Computed values

PBEsol on r2SCAN geometries predicts that one impact of a neutral 25 eV F atom on amorphous SiO2 with fluorine, reconstructed (perpendicular impact, aimed 0.56 Å laterally from a F atom 1.4 Å beneath the top and 0.92 Å from a Si atom 2.3 Å beneath the top, 0 K slab, at the instant of greatest force on the projectile) (remark: not checked against measurements; one trajectory, not a mean; a learned potential made the glass) has a PE vs. resting slab + distant projectile of 9.43 eV. r²SCAN predicts that ordered Y-for-Al substitution (1 per 4 Al sites) in aluminum nitride [No. 186] (wurtzite phase, neutral Al3YN4 cell with P3m1 symmetry, Y ordered in complete (0001) layers, under uniaxial tensile stress along [0001]) (remark: the cell distorts with no load, and only one orientation of that was followed; a plane has slipped, so the cell is no longer wurtzite) has a strain energy at 1% tensile strain of 1.3 meV/atom, a strain energy at 2.5% tensile strain of 8.0 meV/atom, a strain energy at 5% tensile strain of 31.7 meV/atom, a strain energy at 7.5% tensile strain of 69.4 meV/atom, a strain energy at 10% tensile strain of 118.6 meV/atom and a strain energy at 12.5% tensile strain of 175.9 meV/atom. r²SCAN gives cleavage on the (0001) plane of SiC [P63mc] (6H polytype, cut between atomic planes 1.89 Å apart, with Si outermost on one side and C on the other) a tensile stress across the cleavage plane when rigidly opened by 0.15 Å of 35.2 GPa, a tensile stress across the cleavage plane when rigidly opened by 0.3 Å of 51.4 GPa, a tensile stress across the cleavage plane when rigidly opened by 0.45 Å of 57.0 GPa, a tensile stress across the cleavage plane when rigidly opened by 0.52 Å of 57.5 GPa, a tensile stress across the cleavage plane when rigidly opened by 0.6 Å of 57.0 GPa and a tensile stress across the cleavage plane when rigidly opened by 0.8 Å of 52.8 GPa. LAK predicts that interstitial F in a stack of monoclinic HfO2(010) between TiN(001) electrodes with 3.7 extra O per nm² (within the electrode, d = 2.3 Å from interface 1, 9.4×10¹³ cm^-2) (remark: one site in one model; the defect moves or rebonds away from this site) has a Q_Bader(F) of -0.88 e. rev-vdW-DF2 gives aluminum–ligand bond scission Al(CH3CH(CH2)CH3)F2* → AlF2* + CH3CH(CH2)CH3* on Al/Ru-terminated RuAl(110) (remark: this method puts whole depositions too far uphill) an energy of reaction with all species adsorbed separately of -0.28 eV. r2SCAN on HSE06 geometries gives a defect pair of C replacing Si and Hf replacing Si (C_{Si}–Hf_{Si}) in beta-silicon nitride (charge -1, spin 1/2, about Cs symmetry, nucleus: C with 3 N at 1.38 to 1.46 Å, part of the defect and with the most spin) an integrated spin magnetization in the atom's Voronoi volume of 0.634 electrons. optB88-vdW//rev-vdW-DF2 gives the Ni(CO)4 adsorbate on the NiSi(111) slab with mixed Ni–Si termination and a pre-existing adlayer of 6.9 CO units per nm² (supercell area of 1.16 nm²) (remark: the same calculation in rev-vdW-DF2 missed its lab check on clean surfaces; the surface itself rearranges) an adsorption energy (negative values indicate binding) of -0.63 eV. LAK on r2SCAN geometries predicts that a Zn atom (bonded to 4 O; 3.76 Å from the defect) at interstitial H (charge -1; as H on metal; nearest metals In at 1.8 Å, In at 1.9 Å, Zn at 3.0 Å, In at 3.2 Å and Ga at 3.2 Å) in amorphous indium gallium zinc oxide with an atomic ratio of In:Ga:Zn = 3:2:1 (remark: such values missed their lab check; a learned potential made the glass; usually not the lowest form at this charge; includes a lasting rearrangement of the glass) has a ⁶⁷Zn C_Q of 44.1 MHz. harmonic transition-state theory on RPBE//rev-vdW-DF2 predicts that MoOCl4* → MoCl4* + O* over Si-terminated tetragonal MoSi2(112) in the presence of 6.5 CH3 per nm² (supercell area of 1.24 nm²) (remark: the layer has a lower arrangement that the search missed; the saddle has no imaginary mode on a rigid slab; the surface itself rearranges; the layer rearranges into a higher form than its reference, and a lower one may exist; may include a further rebuilding of the surface; any barrier to entering the layer is left out; may be too fast, as any rise to the separated fragments isn't counted) has a log10(s_r) at 300 °C, with s_r the reactive sticking coefficient without blocking by the layer of -27.6. r²SCAN gives an In atom (bonded to 6 O; 3.82 Å from the defect) at an O vacancy (charge 0; the missing O was bonded to 3 In and 1 Zn; nearest metals In at 2.1 Å, In at 2.1 Å, Zn at 2.6 Å, In at 2.9 Å and Zn at 3.7 Å) in amorphous indium gallium zinc oxide with an atomic ratio of In:Ga:Zn = 10:1:1 (remark: such values missed their lab check, which had only other elements; a learned potential made the glass) a QCC C_Q for In-115 of 143 MHz and an electric field gradient asymmetry parameter of 0.22. r²SCAN predicts that Re replacing Cd (Re_{Cd}) in cadmium telluride (overall spin moment 4 μB when the defect charge is +1, 5 μB when it is 0, metastable arrangement when it is +1) (remark: such values missed their lab check) has an emission linewidth at 0 K for electron capture by the +1 charge state of 0.12 eV and a free-to-bound emission linewidth at 0 K (hole capture in charge state 0) of 0.09 eV. RPBE predicts that a lone Pt adatom at a square-microfaceted A step on Ni(111) (remark: the same calculation in r2SCAN+rVV10 missed its lab check on barriers) has a migration barrier on the upper terrace, by hopping of 0.083 eV, an energy barrier for hops parallel to the step, at its lower edge of 0.476 eV, a step-descent barrier by hopping, from the upper step edge of 0.656 eV, an Ehrlich-Schwoebel (ES) barrier, hopping mechanism, as descent saddle minus terrace saddle of 0.451 eV, an exchange barrier for interlayer transport down the step, measured from the upper-edge site of 0.223 eV and an Ehrlich-Schwoebel (ES) barrier, exchange mechanism, as descent saddle minus terrace saddle of 0.018 eV. HSE06 on r2SCAN geometries predicts that an In atom (bonded to 6 O at 2.11 to 2.32 Å) in In-Ga-O in the amorphous phase (In:Ga at. ratio 1:5) (undefected host, quenched structure no. 4) (remark: such values missed their lab check, which had only other elements; a learned potential made the glass) has a QCC C_Q for In-115 of -230 MHz. r2SCAN+rVV10//rev-vdW-DF2 predicts that Co(CH2CHCH2)(CO)3 adsorbed on Si-terminated CoSi2(111) precovered with 8.1 H per nm² (1.49 nm² cell) (remark: the same calculation in rev-vdW-DF2 missed its lab check on clean surfaces; the layer has a lower arrangement that the search missed) has an adsorption energy (negative values indicate binding) of -1.20 eV. harmonic transition-state theory on rev-vdW-DF2 predicts that the reaction CH3OH* → CH3O* + H* on Ru(0001) precovered with 1.3 (Cp) per nm² (1.59 nm² cell) (remark: this method missed its lab check on clean surfaces' barriers; any barrier to entering the layer is left out) has a log10(s_r) at 300 °C, with s_r the reactive sticking coefficient without blocking by the layer of -1.4. r²SCAN predicts that oxygen-vacancy–hydrogen complex near the interface of an amorphous Al2O3 film on amorphous InGaZnO4 (2.0 Å from interface 1 on the amorphous Al2O3 side) (remark: one site in one model; the defect moves or rebonds away from this site; a lower structure may be missing; the passivant doesn't stay bonded at the defect; its depth differs with its charge; not checked against measurements) has an energy required to remove the H atom to a free neutral atom at fixed defect charge +2 of 0.81 eV. PBEsol ΔSCF on r2SCAN+rVV10 geometries predicts that an O atom (bonded to C, and to 2 Cu of the surface; one of 2 alike) of intact adsorbed Mo(CO)6 on bare Cu(100) (coverage 0.99 per nm²) (remark: not checked against measurements; at best metastable, as a reacted form is lower) has an O 1s XPS chemical shift (work function of the adsorbate-free surface added) from O bound to C in gas-phase molybdenum hexacarbonyl of -3.67 eV. TASK gives near-interface O vacancy in HfO2/GaN(0001) (interface 2, GaN (000-1) (N face)/amorphous HfO2, d = 1.5 Å into the HfO2, site bonded to 3 Hf atoms) (remark: one site in one model; one charge is only metastable; the glass itself may hold the carrier; the same calculation in HSE06 missed its lab check) a trap energy E_T − E_V for the -1/-2 transition, with respect to the GaN valence band of 3.78 eV. PBE0-D3(BJ)/SMD//B3LYP-D4 with no outer waters predicts that the aqueous conversion of [Bi(C2H8N2)(OH)(H2O)4]²⁺ (distorted pentagonal bipyramidal, singlet, ligand bound by 2 amine N) to [Bi(C2H8N2)(OH)(H2O)3]²⁺ (octahedral, singlet, ligand bound by 2 amine N) (balanced by liquid water; ligand, in any protonation state: ethylenediamine) (remark: not checked against measurements) has a ΔG° at 25 °C of -8.4 kJ mol⁻¹. r²SCAN gives the oxygen vacancy near the interface of nitridation-treated SiO2 on the polar surfaces of 4H-SiC (2.1 Å into the amorphous SiO2 from interface 1, the Si face, (0001), of 4H-SiC against nitrided SiO2, total charge +1, reaction: Si-H-Si → Si-Si + H on a nearby anion) (remark: one path at one site in one model; not checked against measurements) a barrier for the forward reaction of 2.62 eV, a barrier height for the reverse reaction of 1.11 eV and an energy of reaction (final minus initial state) of 1.51 eV. PBEsol ΔSCF on r2SCAN+rVV10 geometries predicts that a P atom (bonded to 3 H, and to W of the surface) of intact adsorbed PH3 on bare W(110) (coverage 0.88 per nm²) (remark: its lab check passed, but had no case like this; at best metastable, as a reacted form is lower) has a P 2p3/2 core-level binding energy relative to E_F (calibrated against one experimental peak) of 130.59 eV. ωB97M-V/SMD//B3LYP-D4 with no outer waters predicts that [WO(H3SiO4)(OH)2(H2O)2] (solvent: water) (distorted octahedral, doublet, ligand bound by 1 O, protonated at O ×3; ligand, in any protonation state: silicate) has an intrinsic atomic orbital (IAO) charge of the W atom of 1.90 e, a H3SiO4 ligand charge (IAO) of -0.49 e, an average IAO charge per hydroxide ligand of -0.48 e, an average H2O ligand charge (IAO) of 0.12 e, an O(oxo) IAO charge of -0.70 e and an intrinsic atomic orbital (IAO) charge of the most positive hydrogen of 0.441 e. HSE06 on r2SCAN+rVV10 geometries gives a free-standing Hf0.5Zr0.5O2 slab (parent phase: non-polar orthorhombic Pbcn, orientation: (100), cation layers: 6) (planes indexed in a 4.9 × 5.7 × 5.2 Å lattice, alternating hafnium and zirconium planes, NH replacing oxygen at 1 site(s) per 30 Å² on each face) (remark: not checked against measurements; it may have no barrier to the lower form; sensitive to the arrangement of H; only metastable) a magnitude of the vacuum-level step across the film of 0.00 eV. r2SCAN+rVV10 gives a shorted capacitor of wurtzite Al0.67Sc0.33N (0001) on Pt(111) and under Nb-ended NbN(111) (8 cation planes thick, ordered alloy with zigzag chains of the rarer cation, fcc Pt and rock-salt NbN strained to fit the film, abrupt single-domain model, polarized away from the top interface) (remark: not checked against measurements; the top electrode is strained by up to 5.0%) an out-of-plane polarization P_z of the film's central structure, evaluated at zero field with the nonpolar layered hexagonal phase as the reference of 111.2 μC cm⁻², a mid-film electric displacement of 114.1 μC cm⁻² and a relative change in out-of-plane lattice spacing from bulk to film center at the same in-plane lattice of 0.5 %.